DFT results

* AsB4PSb2 (space group I-42m): MS2 harmonic mean of the directional hole effective masses 0.259 mₑ